First-principles data

NbNiB (#63) (r2SCAN-optimized geometry with lattice parameters c < a < b) was studied in DFT-r2SCAN, where its G/A (ballistic) across (001) equals 0.510 ×10¹⁵ S/m², its G/A (ballistic) across (100) equals 0.554 ×10¹⁵ S/m², its G/A (ballistic) across (010) equals 0.291 ×10¹⁵ S/m², its G/A (ballistic) across (110) equals 0.547 ×10¹⁵ S/m², its G/A (ballistic) across (101) equals 0.527 ×10¹⁵ S/m² and its G/A (ballistic) across (011) equals 0.500 ×10¹⁵ S/m².
A Co atom (bonded to 3 C and N, and to Si of the surface) of intact adsorbed Co(CO)3(NO) on clean Si(100)-p(2×2) surface with asymmetric dimers (surface coverage 0.85 nm⁻²) was studied in HSE06 ΔSCF on r²SCAN+rVV10 geometries (remark: not checked against measurements; less sure for a transition metal in a compound), where its Co 2p3/2 core-level binding energy shift ΔE_B referenced to Co coordinated by N and 3 C in the free Co(CO)3(NO) molecule equals -2.22 eV.
Within PBEsol ΔSCF on r²SCAN geometries, Ge_Zr-V_O in monoclinic ZrO2 (charge 0, on the O site with 3 Zr at 2.05 to 2.16 Å, atom: O with 1 Ge at 1.97 Å and 2 Zr at 2.03 to 2.06 Å, 2.0 Å from the defect) (remark: such values missed their lab check) is found to have an O 1s XPS chemical shift vs. the equivalent site in the defect-free crystal of 0.14 eV and a ΔE_B(O 1s) relative to the perfect-crystal O site average of -0.08 eV.
The reaction [C4H9S]* + MoF6 → F* + [C4H9S]MoF5* at a full inhibitor layer of butanethiol (bound by BuSH → C4H9S* + ½ H2; 5.6 per nm²) on TiN(100) (clean surface) (simulation cell cross-section 1.78 nm²) was studied in rev-vdW-DF2//r²SCAN+rVV10 (remark: not checked against measurements; from a constrained structure, not a true saddle; the reference layer relaxed to a lower form; the top may be a constrained point on the way into the layer), where its energy of the transition state with respect to the separated reactants equals 1.23 eV.
A freestanding 3.05-nm-thick (110)-oriented thin film of Ag (#225) (21 ML, T = 300 K, I ∥ [1-10]) was studied in RPBE on rescaled r²SCAN geometries (remark: not checked against measurements), where its ballistic conductance per unit width at E − E_F = -0.2 eV equals 33.5 G₀/nm, its ballistic conductance per unit width at E − E_F = -0.1 eV equals 34.3 G₀/nm, its ballistic conductance per unit width at E − E_F = +0.1 eV equals 34.4 G₀/nm and its ballistic conductance per unit width at E − E_F = +0.2 eV equals 34.8 G₀/nm.
Within scalar-relativistic CCSD(T), an isolated pair of neutral Fe and Tc atoms (lowest electronic state found, relative to the separate atoms) (remark: not checked against measurements) is found to have a two-body interaction energy at 1.3 Å separation of 18.27 eV, a two-body interaction energy at 1.4 Å separation of 9.449 eV and a two-body interaction energy at 1.6 Å separation of 2.116 eV.
An In atom (bonded to 4 O; to 5 O without the defect; 2.47 Å from the defect) at an O vacancy holding one H (charge -1; as H on metal; the missing O was bonded to 1 In, 2 Ga and 1 Zn; nearest metals Ga at 1.8 Å, In at 2.5 Å, Ga at 2.5 Å, Zn at 2.7 Å and Zn at 2.9 Å) in low-density non-crystalline InGaZnO4 (mass density 5.53 g/cm³) was studied in LAK on r²SCAN geometries (remark: such values missed their lab check, which had only other elements; a learned potential made the glass; it may ionize in a larger cell; metals trap two of the electrons, and in HSE06 such forms are almost never as stable as charge +1; includes a lasting rearrangement of the glass), where its ¹¹⁵In NQCC (C_Q) equals -231 MHz.
[Al(C2H7O7P2)(H2O)4]2+ in water (octahedral, singlet, ligand bound by 2 phosphoryl O, protonated at alcohol O and phosphoryl O ×3; ligand, in any protonation state: 1-hydroxyethane-1,1-diphosphonate) was studied in ωB97M-V/SMD//B3LYP-D4 with no outer waters, where its IAO partial charge of Al equals 1.50 e, its intrinsic atomic orbital charge on the 1-hydroxyethane-1,1-diphosphonate ligand equals -0.33 e, its IAO group charge averaged over the water ligands equals 0.21 e and its highest IAO charge on any H atom equals 0.459 e.
Within HSE06 on r²SCAN geometries, GaP (#216) (stretched along [110], otherwise unconstrained) (remark: the same calculation in r2SCAN missed its lab check) is found to have a theoretical tensile strength (estimated at the strain of the r2SCAN stress peak) of 19.3 GPa.
An As_Ge center in diamond-cubic Ge (#227) (N_defect = 1e20 cm^-3, charge state +1, free-carrier scattering omitted) was studied in PBEsol (partly with r²SCAN force constants) + T-matrix and Boltzmann transport (remark: the same calculation in r2SCAN missed its lab check on dopants that give free carriers; the host's gap nearly or wholly closes in this functional), where its lattice thermal conductivity κ_L at 300 K for a boundary mean free path of 20 nm equals 7.01 W m-1 K-1, its lattice thermal conductivity κ_L at 300 K for a boundary mean free path of 100 nm equals 15.2 W m-1 K-1 and its lattice thermal conductivity κ_L at 300 K for a boundary mean free path of 1000 nm equals 28.6 W m-1 K-1.
wurtzite AlN with 4.17% Hf on the cation sublattice and 4.17% C on the anion sublattice (cell and ions relaxed to zero stress, single Al46Hf2C2N46 SQS cell) was studied in r²SCAN+rVV10, where its open-circuit LA velocity along c, v_L^D equals 10.29 km s⁻¹.
Within harmonic transition-state theory on RPBE//rev-vdW-DF2, CH3C(CH)(CH3)N(ads) → CH3C(CH)CH3(ads) + N(ads) on hexagonal MoSi2(10-11) (Si termination) is found to have a log10 of the forward rate coefficient in s⁻¹ at 200 °C of 6.0, a log10 of the forward rate coefficient in s⁻¹ at 300 °C of 7.4, a log10 of the forward rate coefficient in s⁻¹ at 400 °C of 8.4 and a log10 k_b (s⁻¹ per site, unit coverages) at 300 °C of 7.6.
Within r²SCAN ΔSCF, an O atom (neighbours Zn at 1.92 Å (which has 4 O), In at 2.13 Å (5 O), Ga at 2.16 Å (4 O), In at 2.21 Å (6 O); 2.45 Å from the defect) at an O vacancy (charge 0; the missing O was bonded to 2 Ga and 1 Zn; nearest metals Ga at 1.6 Å, Ga at 1.6 Å, Zn at 2.4 Å, Zn at 3.2 Å and Zn at 3.6 Å) in amorphous In-Ga-Zn-O (In:Ga:Zn = 1:1:2) (remark: not checked against measurements; a learned potential made the glass) is found to have a ΔBE(O 1s) relative to the O mean in the defect-free film of 0.25 eV.
the reaction Mo((CH3)3CN)2(CH3)Cl* + H* → Mo((CH3)3CN)2Cl* + CH4* on Mo(110) was studied in rev-vdW-DF2 (remark: further bonds break past the saddle), where its breaking Mo-C bond distance at the TS equals 2.33 Å, its C-H bond length in the transition state (forming bond) equals 1.44 Å, its magnitude of the imaginary vibrational wavenumber at the saddle point, slab kept rigid equals 891 cm^-1, its net QTAIM charge on the adsorbate in the transition state equals -2.04 e and its ΔE_ZPE‡ for the forward reaction equals 0.03 eV.
Within scalar-relativistic r²SCAN, the isolated neutral Ne–Co diatomic system (sign convention: + for a positive Co end, state: lowest found) is found to have an electric dipole moment μ(r = 0.45 Å) of 0.27 D, an electric dipole moment μ(r = 0.5 Å) of -0.39 D, an electric dipole moment μ(r = 0.6 Å) of -1.55 D, an electric dipole moment μ(r = 0.7 Å) of -1.38 D, an electric dipole moment μ(r = 0.8 Å) of -2.82 D and an electric dipole moment μ(r = 0.9 Å) of -2.71 D.
Within DFT-PBEsol, the band of the antisymmetric deformation of CH3 bonded to N (4 modes per cell) at the reacting site after the step O-H* + O-Hf(C5H5)(NMe2)2* → (O)2Hf(C5H5)(NMe2)* + HNMe2 (earlier: HfCp(NMe2)3 binds at O-H and loses NMe2 as HNMe2) on a-SiO2 terminated by OH at an areal density of 4.1 nm⁻² (supercell cross-section 1.5 nm²) (remark: not checked against measurements; one small patch, and a learned potential made the glass; the product may have lower forms; rough, from few k-points) is found to have an in-plane IR intensity per cell (x + y) of 34 km/mol.
An H atom (neighbours Ga at 1.60 Å (which has 3 O), Zn at 1.92 Å (3 O); nearest O at 2.68 and 2.74 Å) at an O vacancy holding two H (charge +1; as two H on metals; the missing O was bonded to 2 Ga and 2 Zn; nearest metals Ga at 2.2 Å, Zn at 2.4 Å, Ga at 2.4 Å, Zn at 2.6 Å and Ga at 3.6 Å) in amorphous gallium zinc oxide with an atomic Ga:Zn ratio of 2:1 was studied in LAK on r²SCAN geometries (remark: a learned potential made the glass; this form is never the stable one in HSE06), where its ¹H isotropic hyperfine coupling constant equals -0.6 MHz, its ¹H HFCC (smallest-magnitude principal component) equals -1.7 MHz, its ¹H hyperfine coupling tensor principal component (intermediate in magnitude) equals 2.0 MHz and its principal ¹H hyperfine coupling constant of greatest magnitude equals -2.0 MHz.
Within HSE06 on r²SCAN geometries, an O atom (bonded to 2 In and 2 Zn; 2.81 Å from the defect) at interstitial H (charge -1; as a hydroxyl; nearest metals Zn at 2.3 Å, Zn at 2.4 Å, In at 2.7 Å, Zn at 2.7 Å and Zn at 2.8 Å) in amorphous In-Zn oxide (In:Zn = 1:3) (remark: such values missed their lab check; a learned potential made the glass; it may ionize in a larger cell; metals trap two of the electrons, and in HSE06 such forms are almost never as stable as charge +1) is found to have a nuclear quadrupole coupling constant C_Q of ¹⁷O of 2.04 MHz.
solid Mo(C6H9N2O)2O2 (C6H9N2O has SMILES CC(C)([O-])n1cccn1) (molecular crystal, space group Cc, 2 formula units per primitive cell) was studied in r²SCAN+rVV10//rev-vdW-DF2 (remark: the same calculation in rev-vdW-DF2 missed its lab check on differences between like compounds), where its sublimation energy at 0 K without ZPE equals 162.9 kJ/mol and its enthalpy of sublimation at 298 K, estimated as the static sublimation energy minus 2RT equals 157.9 kJ/mol.
Within r²SCAN-D4/SMD//B3LYP-D4, the aqueous cleavage of the B-O bond of B(OH)2-OSi(OH)3 (a cluster model of borosilicate glass) by OH⁻ with N(CH3)4⁺ (3 extra explicit H2O, [preassociated etchant] = 1 M, associative mechanism) (remark: this method missed its lab check) is found to have an effective activation Gibbs energy at 25 °C (maximum rise above the lowest preceding minimum, reactants included) of 34.7 kJ/mol and a base-10 logarithm of the per-bond Eyring rate in s⁻¹ at 25 °C and a pre-associated etchant concentration of 1 mol L⁻¹ of 6.7.
Within binary-encounter-Bethe (BEB) theory on Hartree-Fock orbitals with an ωB97M-V threshold, gaseous SbH3 (name: antimony trihydride) (remark: not checked against measurements) is found to have an electron-impact total ionization cross section (TICS) at 10 eV of 0.0382 Å², an electron-impact total ionization cross section (TICS) at 12 eV of 0.508 Å², an electron-impact total ionization cross section (TICS) at 15 eV of 1.63 Å², an electron-impact total ionization cross section (TICS) at 20 eV of 3.25 Å², an electron-impact total ionization cross section (TICS) at 30 eV of 5.13 Å² and an electron-impact total ionization cross section (TICS) at 50 eV of 6.07 Å².
layered hexagonal ZnO alloyed with Mg (16.7% of the cation sublattice), flat layers imposed (in-plane cell vectors of the wurtzite phase's (0001) plane scaled by +2% biaxial strain, one special quasi-random Zn40Mg8O48 cell) was studied in r²SCAN+rVV10 (remark: not checked against measurements), where its relative energy with respect to the wurtzite film equals 124.8 meV per formula unit.
Within r²SCAN+rVV10, the etch reaction Co(s) + 2 Htfac(g) → Co(tfac)2(g) + H2(g) (tfac = trifluoroacetylacetonate) of bulk Co (P63/mmc) (remark: another spin state is close in energy) is found to have an overall reaction energy per atom removed of 0.25 eV.
the reaction SiClN(CH3)2* → SiN(CH3)2* + Cl* on Ni/Si-terminated NiSi(111) was studied in rev-vdW-DF2 (remark: this method missed its lab check; the surface itself rearranges), where its forward activation barrier from the adsorbed reactant equals 0.63 eV.
a single Pt atom adsorbed on Ni(110) was studied in transition-state theory on r²SCAN+rVV10 with RPBE's prefactor (remark: this method missed its lab check on barriers), where its Γ_hop per path in the easiest direction at 25 °C equals 44 s⁻¹, its Γ_hop per path in the easiest direction at 100 °C equals 5800 s⁻¹, its Γ_hop per path in the easiest direction at 250 °C equals 1.5e+06 s⁻¹ and its Γ_hop per path in the easiest direction at 400 °C equals 3.2e+07 s⁻¹.
a Ge dangling bond (backed by three Si) near the interface of SiO2 on relaxed Si0.75Ge0.25(001) (0.5 Å into the Si0.75Ge0.25 from interface 2, total charge +1, reaction: Ge-H + H on an anion → bare Ge + H2) was studied in DFT-HSE06 (remark: one path at one site in one model; this method missed its lab check), where its energy of the initial structure minus the summed energies of a lone neutral dangling bond, a gas-phase H2 molecule and a hole at the Si0.75Ge0.25 VB maximum equals -0.07 eV, its E_TS relative to isolated DB⁰ + H2(g) + h⁺ at the Si0.75Ge0.25 VBM equals 0.33 eV and its energy of the final configuration relative to an isolated uncharged dangling bond, H2 in vacuum and a hole at the valence-band maximum of Si0.75Ge0.25 equals 0.20 eV.
Within HSE06 ΔSCF on r²SCAN geometries, an O atom (neighbours Ga at 1.86 Å (which has 4 O), In at 2.12 Å (5 O), In at 2.37 Å (6 O); 2.2 Å from the defect) at an O vacancy (charge +2; the missing O was bonded to 2 In and 1 Ga; nearest metals Ga at 1.9 Å, In at 2.2 Å, In at 2.2 Å, In at 3.4 Å and In at 3.8 Å) in amorphous In-Ga-Zn-O (In:Ga:Zn = 3:1:1) (remark: not checked against measurements; a learned potential made the glass; includes a lasting rearrangement of the glass; without the cell's charged background, about 0.2 eV higher per unit of positive charge) is found to have a ΔBE(O 1s) relative to the O mean in the defect-free film of 0.12 eV.
Within r²SCAN-D4//ωB97X-D3(BJ), the dissociative attachment process e + CHF2CF2 → F⁻ + C2HF3 in the gas phase (parent molecule: 1,1,2,2-tetrafluoroethyl radical) (remark: not checked against measurements) is found to have a 0 K thermochemical threshold energy of -0.54 eV.
Within transition-state theory on optB88-vdW//r²SCAN+rVV10, the reaction MoOCl4 → MoOCl3* + Cl* at a full inhibitor layer of aniline (bound by aniline → C6H6N* + ½ H2; 2.0 per nm²) on bare W(110) (1.48 nm² cell, gas at 10 Pa) (remark: not checked against measurements; the product can fall back, so it assumes a further step that takes 1 s; with estimated vibrations) is found to have a log10 of net reaction events per site per second at 250 °C, disregarding competing reactions of -3.9, a log10 of net reaction events per site per second at 400 °C, disregarding competing reactions of -3.0 and a log10 of net reaction events per site per second at 550 °C, disregarding competing reactions of -2.5.
Diffusion of interstitial Ti in W2N (#141) was studied in PBEsol on r²SCAN geometries (remark: not checked against measurements; the host's order may not be its lowest; a lower, disordered structure isn't counted), where its diffusion barrier along [100] equals 1.23 eV, its activation energy for migration in three dimensions equals 1.51 eV and its solution energy at the highest saddle point, relative to bulk Ti equals 6.53 eV.
interstitial H in amorphous In-Ga-Zn oxide (In:Ga:Zn = 4:2:3) (168-atom sample no. 5) was studied in HISS (remark: a learned potential made the glass; not checked against measurements), where its depth of the (+1/-1) level below the conduction band edge with each charge state at its most stable site and only the hydride counted at -1 equals -0.73 eV and its energy separation E_C − E_T for the +1/-1 transition between the lowest-energy sites of the two charge states equals -0.59 eV.
the decomposition of surface-bound HCN to surface-bound CH and N on Ir(111) with 3.9 coadsorbed C atoms per nm² (cell cross-section 1.03 nm^2) was studied in optB88-vdW//rev-vdW-DF2 (remark: not checked against measurements; the search may have missed a lower arrangement of the layer), where its energy change of the surface reaction, each species adsorbed on its own equals -0.10 eV.